Calculated properties

At the DFT-LDA level, an orthorhombic NbRu$_{2}$NiAl$_{2}$(010) slab in Amm2 (6.3 Å film) (remark: doubtful: it includes the strain energy of another functional's geometry) shows a surface energy of 2.41 J/m2.
At the hybrid DFT (HSE06) level, $\mathrm{V_{Au}}^{0}$ (next to 6 Ag and 6 Au) in monoclinic Au$_{5}$Ag$_{6}$Ga in C2/m (36-atom cell) shows a density of states within about 0.4 eV of the Fermi level of 0.248 states/eV per atom.
According to r²SCAN+rVV10, tetragonal CoNi$_{2}$Al$_{2}$ in I4/mmm has a formation energy of -0.47 eV/atom.
According to hybrid DFT (HSE06), a trigonal InGa$_{3}$Al$_{2}$N$_{6}$(10$\bar{1}$0) slab in P31m (4.8 Å film) has an electron affinity of 3.79 eV.
At the DFT (r2SCAN) level, orthorhombic NiCuSn$_{2}$ in Pmma shows a lattice constant a of 5.026 Å, a lattice constant b of 3.988 Å and a lattice constant c of 7.221 Å.
At the hybrid DFT (HSE06) level, a (110) film of Cs2LiFeCl6 (about 14 Å thick, with F for the outermost Cl) shows a largest spin moment on one atom of 4.170 μB.
At the DFT (r2SCAN) level, $\mathrm{Al_{Mg}}$ (4-fold site) in trigonal Mg$_{2}$Zn$_{4}$S$_{5}$Te in P3 (1 in 6) shows a lattice constant a of 6.884 Å, a lattice constant c of 6.421 Å, a mean distance from the doped site to its 4 nearest neighbours of 2.307 Å and a change in volume per atom of 0.008 %.
At the hybrid DFT (HSE06) level, the (010) surface of TbH2O2Cl in P21/m (3.6 Å film) (remark: not the ground state; doubtful: the cells may differ in a second way, such as a distortion that only some of them made, so their differences needn't come from the stated change) shows an electron affinity of 1.47 eV.